Computed values

At the r2SCAN level, orthorhombic gold scandium hafnium nitride AuSc₇Hf₁₆N₁₆ (Fmmm) shows a modulus of rigidity (G) of 93 GPa and an E of 236 GPa.
At the r2SCAN level, monoclinic tantalum vanadium oxide Ta₃VO₈ (Cm) shows a modulus of rigidity (G) of 60 GPa and an E of 159 GPa.
According to r2SCAN+rVV10, Zr3In2Al (P4/mmm) has a modulus of rigidity (G) of 60 GPa and an E of 150 GPa.
At the r2SCAN+rVV10 level, Sr2Mg12Pd7 (P-6) shows a modulus of rigidity (G) of 23 GPa and an E of 62 GPa.
According to PBEsol, monoclinic lead manganese zirconium oxide Pb₇MnZr₈O₂₄ (Pm) has a modulus of rigidity (G) of 63 GPa and an E of 163 GPa.
According to r2SCAN, monoclinic HfSi₂₉N₄₀ (Pm) has a modulus of rigidity (G) of 122 GPa and an E of 315 GPa.
At the r2SCAN+U level, triclinic yttrium titanium molybdenum oxide Y₁₆TiMo₁₅O₄₈ (P1̄) shows a modulus of rigidity (G) of 71 GPa and an E of 188 GPa.
According to r2SCAN, Hf3Ti2Ge3 (P63/mcm) has a modulus of rigidity (G) of 90 GPa and an E of 224 GPa.
According to r2SCAN+rVV10, cubic Ti-Sn compound Ti₃Sn (Pm3̄m) has a modulus of rigidity (G) of 50 GPa and an E of 130 GPa.
According to r2SCAN, rhombohedral Li₂GeTeO₆ (R3) has a modulus of rigidity (G) of 39 GPa and an E of 103 GPa.
According to r2SCAN, triclinic KAg₇Cd₄Ge₄S₁₆ (P1) has a modulus of rigidity (G) of 13 GPa and an E of 35 GPa.
At the r2SCAN level, iridarsenite (iridium diarsenide) (P2₁/c) shows a modulus of rigidity (G) of 111 GPa and an E of 273 GPa.